Simulation summary

Task: estimate the HSE06 at r²SCAN's lattice result for a substitutional nitrogen impurity at the phosphorus site paired with the phosphorus vacancy in zinc-blende GaP (q = +1, point group C1).
Answer: bond length N-Ga (the shortest at the defect, 64-site cell, one k-point) 1.950 Å

Q: What does HSE06 at r²SCAN's lattice give for a nitrogen interstitial in zinc-blende GaAs [F-43m] (Cs geometry, charge q = +1) (remark: the structure may be metastable in r2SCAN)?
A: The bond length N-Ga (at the defect, 64-site cell, one k-point) is 1.845 Å.